First-principles data

According to r²SCAN+rVV10, the reaction HF(g) → HF(surface, split or whole) on hydroxylated low-cristobalite SiO₂(101) with 4.9 non-geminal silanols per nm², after 2.5 HF per nm² have adsorbed (periodic surface cell, 1.63 nm² in area) (remark: not checked against measurements) has an average reaction energy from zero to this coverage of -1.08 eV and an average reaction energy from 1.2 per nm² to this coverage of -1.11 eV.
At the r²SCAN+rVV10 level, the reaction N(surface) + 3 HCl(g) → 3 Cl(surface) + NH3(g) on GaN(101̄0) from a bare start, with 3.0 N per nm² substituted, each by 3 Cl (periodic surface cell, 0.99 nm² in area) (remark: not checked against measurements; a rebuilt layer, which a real surface needn't reach) shows an average reaction energy from zero to this coverage of -3.88 eV and an average reaction energy from 2.0 per nm² to this coverage of -2.88 eV.
At the RPBE//r²SCAN+rVV10 level, the reaction HF(g) → F(surface) + 1/2 H2(g) on F/W(110) with 10.6 F atoms nm⁻² adsorbed on the originally clean surface (periodic surface cell, 0.85 nm² in area) (remark: r2SCAN+rVV10 missed its lab check) shows an average reaction energy from zero to this coverage of -0.83 eV.
At the rev-vdW-DF2//r²SCAN+rVV10 level, the reaction 1/2 I2(g) → I(surface) on I/Cu(111) with 4.6 I atoms nm⁻² adsorbed on the originally clean surface (periodic surface cell, 0.66 nm² in area) (remark: r2SCAN+rVV10 missed its lab check) shows an average reaction energy from zero to this coverage of -1.73 eV and an average reaction energy from 1.5 per nm² to this coverage of -1.74 eV.
At the rev-vdW-DF2//r²SCAN+rVV10 level, the reaction NH2(surface) + HF(g) → F(surface) + NH3(g) on rearranged form of amorphous Si3N4 with NH2 and NH, after replacing 0.9 NH2 per nm² by F (1.16 nm² cell) (remark: not checked against measurements; its edge-sharing tetrahedra may be unusually reactive; one patch of a glass that a learned potential made) shows an average reaction energy from zero to this coverage of -1.02 eV.
According to RPBE//r²SCAN+rVV10, the reaction 1/2 H2(g) → H(surface) on initially clean NiAl(110) after adsorption of 8.7 H atoms per nm² (periodic surface cell, 0.92 nm² in area) (remark: r2SCAN+rVV10 missed its lab check) has an average reaction energy from zero to this coverage of -0.11 eV and an average reaction energy from 4.3 per nm² to this coverage of -0.06 eV.
At the r²SCAN+rVV10 level, the reaction 1/2 H2(g) → H(surface) on initially bare bixbyite In2O3(111), after adsorbing 4.5 H per nm² (1.78 nm² cell) (remark: not checked against measurements; a rebuilt layer, which a real surface needn't reach; electrons probably enter the slab's conduction band, so it's sensitive to the cell and method) shows an average reaction energy from zero to this coverage of -0.39 eV and an average reaction energy from 2.3 per nm² to this coverage of -0.17 eV.
At the rev-vdW-DF2//r²SCAN+rVV10 level, the reaction O(surface) + Br2(g) → 2 Br(surface) + 1/2 O2(g) on amorphous InGaZnO₄ with 0.9 oxygen atoms per nm² of its clean surface exchanged for bromine at 2 Br per O (periodic surface cell, 1.16 nm² in area) (remark: not checked against measurements; one patch of a glass that a learned potential made) shows an average reaction energy from zero to this coverage of -1.52 eV.
At the r²SCAN+rVV10 level, the reaction HBr(g) → HBr(surface, split or whole) on pristine monoclinic HfO₂(1̄11) slab after adding 5.3 HBr per nm² as adsorbate (periodic surface cell, 1.31 nm² in area) (remark: not checked against measurements; a rebuilt layer, which a real surface needn't reach) shows an average reaction energy from zero to this coverage of -1.71 eV and an average reaction energy from 3.1 per nm² to this coverage of -1.20 eV.
At the rev-vdW-DF2//r²SCAN+rVV10 level, the reaction 1/2 O2(g) → O(surface) on O/Ru(0001) with 4.0 O atoms nm⁻² adsorbed on the originally clean surface (periodic surface cell, 0.76 nm² in area) (remark: r2SCAN+rVV10 missed its lab check) shows an average reaction energy from zero to this coverage of -3.14 eV and an average reaction energy from 1.3 per nm² to this coverage of -3.15 eV.
At the r²SCAN+rVV10 level, the reaction NH2(surface) + 1/2 Br2(g) → Br(surface) + 1/2 N2(g) + H2(g) on AlN (0001) face bearing NH₃ on one in four first-layer Al atoms and NH₂ on all the others, once Br has displaced 6.0 NH₂/nm² (periodic surface cell, 1.00 nm² in area) (remark: not checked against measurements; a rebuilt layer, which a real surface needn't reach; the polar slab has an unscreened field) shows an average reaction energy from zero to this coverage of -0.19 eV.
According to rev-vdW-DF2//r²SCAN+rVV10, the reaction O(g) → O(surface) on initially bare Pt(111), after adsorbing 22.5 O per nm² (0.80 nm² cell) (remark: r2SCAN+rVV10 missed its lab check; a rebuilt layer, which a real surface needn't reach; r2SCAN+rVV10's magnetism here may be an artefact) has an average reaction energy from zero to this coverage of -3.89 eV.